hafnium oxide (HfO₂) [#29], La_Hf-F_O associate, charge +1, spin 1/2, on the O site with 3 Hf at a mean 2.10 Å, about C1 symmetry, nucleus: Hf with 7 O at 2.01 to 2.33 Å, 2.09 Å from the atom with the most spin / r2SCAN on HSE06 geometries (remark: a lower, rearranged state exists; the electron may be partly the host's own; the isotropic part lacks core polarization) / isotropic ¹⁷⁷Hf hyperfine coupling a -20.4 MHz / axial ¹⁷⁷Hf hyperfine coupling b (A∥ = a + 2b) -0.93 MHz
gallium nitride (GaN) [#186], ordered alloy formed by replacing 1 out of every 8 Ga atoms with Si, wurtzite structure, neutral Ga7SiN8 cell of symmetry P3m1, in tension along [0001], other stresses relaxed / GGA-PBEsol / true tensile stress (at 1% tensile strain) 2.80 GPa / true tensile stress (at 2.5% tensile strain) 7.02 GPa / true tensile stress (at 5% tensile strain) 13.7 GPa / true tensile stress (at 7.5% tensile strain) 19.4 GPa / true tensile stress (at 10% tensile strain) 23.1 GPa / true tensile stress (at 12.5% tensile strain) 24.1 GPa
subsurface interstitial N under the Al-terminated Al3Ti(110) surface, 1.4 N atoms/nm², most stable site 2.15 to 5 Å deep / r2SCAN+rVV10 on rescaled rev-vdW-DF2 geometries (remark: the same calculation in rev-vdW-DF2 missed its lab check on pure metals) / absorption energy (N taken from gaseous NH3 minus 3/2 H2, negative if exothermic) -0.06 eV / energy relative to N on the surface 0.37 eV
amorphous In-Zn-O with In:Zn = 2:1, O atom (neighbours Zn at 1.97 Å (which has 4 O), In at 2.02 Å (5 O), Zn at 2.04 Å (5 O); 3.74 Å from the defect) at an O vacancy (charge 0; the missing O was bonded to 1 In and 3 Zn; nearest metals Zn at 1.9 Å, In at 2.2 Å, Zn at 2.3 Å, Zn at 2.3 Å and In at 3.3 Å), 1 eV broadening, energy scale calibrated to ZnO's measured peak / r2SCAN with a full core hole (remark: such values missed their lab check; a learned potential made the glass; includes a lasting rearrangement of the glass) / onset of the O K-edge absorption (where the cross-section reaches 0.25 Mb) 530.79 eV / centroid of the O K-edge absorption (over 528 to 548 eV) 538.32 eV / peak energy of the O K-edge absorption (1st of 3 peaks) 532.6 eV / peak energy of the O K-edge absorption (2nd of 3 peaks) 534.9 eV / peak energy of the O K-edge absorption (3rd of 3 peaks) 541.2 eV
rutile SnO₂, Ni_Sn center, charge -1, spin 3/2, about D2h symmetry, nucleus: Sn with 6 O at 2.04 to 2.09 Å, 3.15 Å from the atom with the most spin, mean of 2 alike / DD-PBE0 on HSE06 geometries (remark: the ground state is unsure; the isotropic part lacks core polarization) / isotropic ¹¹⁹Sn hyperfine coupling a 54.4 MHz / axial ¹¹⁹Sn hyperfine coupling b (A∥ = a + 2b) -0.90 MHz
bare monoclinic ZrO2(-111), surface O atom (bonded to 2 Zr, and to Si of the adsorbate; level with the adsorbate-free surface's top heavy atom) beside intact adsorbed SiH4, coverage 0.75 per nm² / r2SCAN+rVV10 (remark: at best metastable, as a reacted form is lower) / shortest bond length O-Zr 2.08 Å / longest bond length O-Zr 2.21 Å / bond length O-Si (to the adsorbate) 1.73 Å
thermal ALD of Rh on Rh(100) from [RhCl(PF3)2]2, then H2O, doses: 10 Pa for 2 s then 100 Pa for 10 s, with 5 s purges / a mean-field microkinetic model on r2SCAN+rVV10//rev-vdW-DF2 (worse than guessing on published processes) (remark: this model missed its lab check; saturation is unsure, as dense layers rebuild the surface; self-limited growth, with solid Rh2O3 favoured) / net Rh growth per cycle (400 °C) 2.2 atoms/nm²
amorphous SiO₂ surface at a coverage of 4.1 OH per nm², N atom (in C11H24HfN3; bonded to H, 2 C and Hf; donating an H bond to O) of reacted HfCp(NMe2)3 (turned into C11H24HfN3 (with H from the slab, on O)), coverage 0.69 per nm² / r2SCAN ΔSCF on r2SCAN+rVV10 geometries (remark: not checked against measurements; one small patch, and a learned potential made the glass; the surface is metastable, as it has a lower form; other products may be lower) / core-level N 1s binding-energy shift (relative to N bonded to 2 C and Hf in gaseous HfCp(NMe2)3, a mean over 3 such atoms) 2.17 eV / initial-state part of the N 1s shift (relative to N bonded to 2 C and Hf in gaseous HfCp(NMe2)3, a mean over 3 such atoms) 2.26 eV / final-state (screening) part of the N 1s shift (relative to N bonded to 2 C and Hf in gaseous HfCp(NMe2)3, a mean over 3 such atoms) -0.09 eV
Cl/Al(111) at a coverage of 3.6 atoms/nm², recoil ejection of AlCl from the surface, kick along the outward normal to the group fragment of 1 Al and 1 Cl as a whole, which has 2 Al-Al and 2 Al-Cl bonds to the surface and whose Al lies 1.65 Å below the highest atom, 0.83 nm² cell at 0 K / r2SCAN+rVV10 on r2SCAN geometries (remark: the same calculation in r2SCAN missed its lab check on differences between elements' cohesive energies) / frozen-atom removal energy (to take neutral fragment of 1 Al and 1 Cl far away with every atom frozen) 3.18 eV
amorphous HfO2 on amorphous SiO2, Hf atom (bonded to 6 O at 2.01 to 2.21 Å; bonded to the added O; 1.4 Å into the amorphous HfO2 from the interface) at interstitial O (charge +2; 1.8 Å into the amorphous HfO2 from the interface) in a stack / r2SCAN ΔSCF on HSE06 geometries (remark: atoms' shifts narrowly missed their lab check; one small model of the interface; includes a wider rearrangement of the stack; atoms move off their sites; the frozen core made Hf's shifts 21% too large in test molecules) / core-level Hf 4f binding-energy shift (relative to the same atom without the defect) 0.79 eV
GaF₃(011̄2) slab at its fivefold-coordinated site, reaction Ga(CF3COO)* + 2 F* → Ga vacancy + GaF2(CF3COO)(g) at a top Ga atom (originally bonded to 5 F), 2.01 nm² cell / ωB97M-V//r2SCAN+rVV10 (remark: not checked against measurements) / desorption energy of the etch product 5.31 eV
CuCl on the θ-CuAl₂(101) surface terminated by Al and Cu / RPBE//rev-vdW-DF2 (remark: the same calculation in rev-vdW-DF2 missed its lab check) / adsorption energy (negative if bound) -2.79 eV / formation energy (against Cu(s), HCl(g) and H2(g)) -1.16 eV
gaseous FeO, name: iron monoxide / binary-encounter-Bethe (BEB) theory on G0W0 levels//ωB97X-D3(BJ) (remark: not checked against measurements) / total electron-impact ionization cross section at 70 eV 6.22 Å² / total electron-impact ionization cross section at 100 eV 6.36 Å² / total electron-impact ionization cross section at 200 eV 5.64 Å² / total electron-impact ionization cross section at 500 eV 3.73 Å² / total electron-impact ionization cross section at 1000 eV 2.38 Å²
a-In–Ga–Zn–O with cation ratio In:Ga:Zn = 2:1:3, In atom (bonded to 6 O; 3.60 Å from the defect) at interstitial H (charge +1; as a hydroxyl; nearest metals Zn at 2.3 Å, Ga at 2.5 Å, Ga at 2.6 Å, In at 2.6 Å and In at 2.9 Å) / r²SCAN (remark: not checked against measurements; a learned potential made the glass; without the cell's charged background, about 0.2 eV higher per unit of positive charge; with the core hole its sign may differ) / initial-state In 1s binding-energy shift (relative to its element's mean in the defect-free film) 0.22 eV / initial-state In 1s binding-energy shift (relative to the same atom without the defect) 0.08 eV
wurtzite AlN, Hf_Al-C_N associate, charge +1, spin 1/2, about C3v symmetry, nucleus: Al with 4 N at 1.89 to 1.90 Å, 2.87 Å from the atom with the most spin / PBEsol on HSE06 geometries / quadrupole coupling eQVzz/h of ²⁷Al 1.83 MHz / net spin on the atom (in its Voronoi cell) 0.000 electrons
hydrogenated amorphous silicon carbide (SiC:H) with 42% H (modelled as Si40C44H60), reaction Si-Si + HBr → Si-Br + H-Si of one molecule with one Si-Si bond, at one 2.39 Å bond picked as typical, with the attacked Si bonded to 1 H, 2 C and 1 Si, and the leaving Si to 2 C and 2 Si at angles of 95°, 115° and 130° to the bond, at the transition state / r2SCAN+rVV10 (remark: the glass is a bond-switching model; the highest of 2 saddles) / imaginary wavenumber with the rest of the glass held still 850 cm-1 / distance from the attacked Si to the leaving Si 2.56 Å / distance from the attacked Si to the molecule's Br 2.99 Å / distance from the molecule's Br to the transferred H 1.91 Å / distance from the leaving Si to the transferred H 2.01 Å